DFT results

* monoclinic Ta₂MoReS₄Te₄ in Pm, monoclinic: SevenNet-0 (machine-learned potential) (remark: doubtful: it includes the strain energy of another functional's geometry) E_mix (ref. Mo₃ReS₄Te₄ and Ta₃ReS₄Te₄, both Pm) 0.795 meV per atom
* monoclinic TaMo₂ReS₄Te₄ in Pm, monoclinic: SevenNet-0 (machine-learned potential) (remark: doubtful: it includes the strain energy of another functional's geometry) E_mix (ref. Mo₃ReS₄Te₄ and Ta₃ReS₄Te₄, both Pm) -11.59 meV per atom